First-principles data

Formula; Symmetry; System; Functional; Remark; Result
Sr3Ga4O9; P-1, No. 2; p-type conduction; HSE06 + spin-orbit coupling; The holes are so heavy that they may hop rather than move in bands, which the calculation assumes; "max. power factor/τ (T = 600 K) 3.9 ×10¹⁰ W/(m K² s); max. power factor/τ (T = 900 K) 5.1 ×10¹⁰ W/(m K² s)"
MgZn4O5; P3m1, No. 156; p-type conduction; r2SCAN + spin-orbit coupling; -; peak thermoelectric power factor per relaxation time at 300 K for a thermopower magnitude of 100 μV/K or more 4.7 ×10¹⁰ W/(m K² s)
Ba2MgO3; C2/c, No. 15; p-type conduction; r2SCAN + spin-orbit coupling; -; "max. power factor/τ (T = 300 K) 11 ×10¹⁰ W/(m K² s); max. power factor/τ (T = 600 K) 14 ×10¹⁰ W/(m K² s); max. power factor/τ (T = 900 K) 15 ×10¹⁰ W/(m K² s)"
Ag2HgGeSe2S2; Fmm2, No. 42; p-type conduction; HSE06 + spin-orbit coupling; -; "max. power factor/τ (T = 300 K) 18 ×10¹⁰ W/(m K² s); max. power factor/τ (T = 600 K) 43 ×10¹⁰ W/(m K² s); max. power factor/τ (T = 900 K) 62 ×10¹⁰ W/(m K² s)"
alpha-Sr2V2O7; P-1, No. 2; conduction electrons; r2SCAN + spin-orbit coupling; The electrons are so heavy that they may hop rather than move in bands, which the calculation assumes; "max. power factor/τ (T = 600 K) 4.1 ×10¹⁰ W/(m K² s); max. power factor/τ (T = 900 K) 3.9 ×10¹⁰ W/(m K² s)"
Na2PtF6; P321, No. 150; p-type conduction; r2SCAN + spin-orbit coupling; The holes are so heavy that they may hop rather than move in bands, which the calculation assumes; "max. power factor/τ (T = 300 K) 0.14 ×10¹⁰ W/(m K² s); max. power factor/τ (T = 600 K) 0.075 ×10¹⁰ W/(m K² s); max. power factor/τ (T = 900 K) 0.053 ×10¹⁰ W/(m K² s)"
B6C; R-3m, No. 166; conduction electrons; HSE06 + spin-orbit coupling; -; peak thermoelectric power factor per relaxation time at 600 K for a thermopower magnitude of 100 μV/K or more 11 ×10¹⁰ W/(m K² s)
Bi4GeSe7; P-3m1; holes; r2SCAN + spin-orbit coupling; The undoped crystal's own electrons and holes change the coefficient by 10 μV/K or more up to 10¹⁸ per cm³ at 300 K, up to 10¹⁹ at 600 K and up to 10²⁰ at 900 K, and the second set's often at heavier doping and lower temperature too. Those values, of which some even have their sign reversed, hang on the gap, and on giving electrons and holes the same relaxation time. r2SCAN usually makes a gap too narrow. HSE06 gives these bands a gap of 0.23 eV; "max. power factor/τ (T = 300 K) 17 ×10¹⁰ W/(m K² s); max. power factor/τ (T = 600 K) 31 ×10¹⁰ W/(m K² s); max. power factor/τ (T = 900 K) 37 ×10¹⁰ W/(m K² s)"
Sr8Cu3In4N5; Immm, No. 71; p-type conduction; r2SCAN + spin-orbit coupling; The undoped crystal's own electrons and holes change the coefficient by 10 μV/K or more up to 10²⁰ per cm³ at 300 K, up to 10²¹ at 600 K and up to 10²¹ at 900 K, and the second set's often at heavier doping and lower temperature too. Those values, of which some even have their sign reversed, hang on the overlap, and on giving electrons and holes the same relaxation time. r2SCAN can close a real gap; "max. power factor/τ (T = 300 K) 5.0 ×10¹⁰ W/(m K² s); max. power factor/τ (T = 600 K) 5.8 ×10¹⁰ W/(m K² s); max. power factor/τ (T = 900 K) 5.7 ×10¹⁰ W/(m K² s)"
4H-ZnS; P63mc; holes; HSE06 + spin-orbit coupling; -; "max. power factor/τ (T = 300 K) 10 ×10¹⁰ W/(m K² s); max. power factor/τ (T = 600 K) 29 ×10¹⁰ W/(m K² s); max. power factor/τ (T = 900 K) 49 ×10¹⁰ W/(m K² s)"
Bi2MgSe4; R-3m; holes; HSE06 + spin-orbit coupling; -; peak thermoelectric power factor per relaxation time at 600 K for a thermopower magnitude of 100 μV/K or more 6.8 ×10¹⁰ W/(m K² s)
SnAs4Se7; P-3m1, No. 164; conduction electrons; r2SCAN + spin-orbit coupling; The undoped crystal's own electrons and holes change the coefficient by 10 μV/K or more up to 10¹⁹ per cm³ at 600 K and up to 10¹⁹ at 900 K, and the second set's often at heavier doping and lower temperature too. Those values hang on the gap, and on giving electrons and holes the same relaxation time. r2SCAN usually makes a gap too narrow. HSE06 gives these bands a gap of 0.42 eV; "max. power factor/τ (T = 300 K) 19 ×10¹⁰ W/(m K² s); max. power factor/τ (T = 600 K) 40 ×10¹⁰ W/(m K² s); max. power factor/τ (T = 900 K) 55 ×10¹⁰ W/(m K² s)"
Ca4MgSi2N6; Fddd; electrons; r2SCAN + spin-orbit coupling; -; max. power factor/τ (T = 900 K) 44 ×10¹⁰ W/(m K² s)
ZnHfN2; I41/amd, No. 141; conduction electrons; HSE06 + spin-orbit coupling; -; peak thermoelectric power factor per relaxation time at 300 K for a thermopower magnitude of 100 μV/K or more 4.3 ×10¹⁰ W/(m K² s)
BaCaSi; Pnma, No. 62; conduction electrons; r2SCAN + spin-orbit coupling; The undoped crystal's own electrons and holes change the coefficient by 10 μV/K or more up to 10¹⁸ per cm³ at 600 K and up to 10¹⁹ at 900 K, and the second set's often at heavier doping and lower temperature too. Those values hang on the gap, and on giving electrons and holes the same relaxation time. r2SCAN usually makes a gap too narrow. HSE06 gives these bands a gap of 0.68 eV; max. power factor/τ (T = 600 K) 10 ×10¹⁰ W/(m K² s)
ZrP2S6; P42/m, No. 84; p-type conduction; r2SCAN + spin-orbit coupling; -; max. power factor/τ (T = 900 K) 36 ×10¹⁰ W/(m K² s)
γ-In2Se3; P61; electrons; r2SCAN + spin-orbit coupling; -; "max. power factor/τ (T = 300 K) 1.6 ×10¹⁰ W/(m K² s); max. power factor/τ (T = 900 K) 12 ×10¹⁰ W/(m K² s)"
CaSn4Te5; Immm, No. 71; conduction electrons; r2SCAN + spin-orbit coupling; The undoped crystal's own electrons and holes change the coefficient by 10 μV/K or more up to 10¹⁸ per cm³ at 600 K and up to 10¹⁹ at 900 K, and the second set's often at heavier doping and lower temperature too. Those values, of which some even have their sign reversed, hang on the gap, and on giving electrons and holes the same relaxation time. r2SCAN usually makes a gap too narrow. HSE06 gives these bands a gap of 0.40 eV; peak thermoelectric power factor per relaxation time at 600 K for a thermopower magnitude of 100 μV/K or more 56 ×10¹⁰ W/(m K² s)
CdSb2O6; P-31m, No. 162; p-type conduction; HSE06 + spin-orbit coupling; -; "max. power factor/τ (T = 300 K) 50 ×10¹⁰ W/(m K² s); max. power factor/τ (T = 600 K) 59 ×10¹⁰ W/(m K² s); max. power factor/τ (T = 900 K) 59 ×10¹⁰ W/(m K² s)"
CdPd3O4; Pm-3n, No. 223; conduction electrons; HSE06 + spin-orbit coupling; -; "max. power factor/τ (T = 300 K) 2.9 ×10¹⁰ W/(m K² s); max. power factor/τ (T = 600 K) 7.8 ×10¹⁰ W/(m K² s); max. power factor/τ (T = 900 K) 14 ×10¹⁰ W/(m K² s)"
51R-SiC; -; conduction electrons; HSE06 + spin-orbit coupling; -; "peak thermoelectric power factor per relaxation time at 300 K for a thermopower magnitude of 100 μV/K or more 4.7 ×10¹⁰ W/(m K² s); peak thermoelectric power factor per relaxation time at 600 K for a thermopower magnitude of 100 μV/K or more 9.7 ×10¹⁰ W/(m K² s)"
CaCu2O4; I41/a, No. 88; p-type conduction; HSE06 + spin-orbit coupling; The holes are so heavy that they may hop rather than move in bands, which the calculation assumes; "max. power factor/τ (T = 300 K) 24 ×10¹⁰ W/(m K² s); max. power factor/τ (T = 600 K) 28 ×10¹⁰ W/(m K² s); max. power factor/τ (T = 900 K) 27 ×10¹⁰ W/(m K² s)"
SrC2-II; -; p-type conduction; HSE06 + spin-orbit coupling; -; "max. power factor/τ (T = 300 K) 23 ×10¹⁰ W/(m K² s); max. power factor/τ (T = 600 K) 32 ×10¹⁰ W/(m K² s); max. power factor/τ (T = 900 K) 32 ×10¹⁰ W/(m K² s)"
MgZn4Te5; P3m1, No. 156; p-type conduction; r2SCAN + spin-orbit coupling; -; peak thermoelectric power factor per relaxation time at 300 K for a thermopower magnitude of 100 μV/K or more 3.1 ×10¹⁰ W/(m K² s)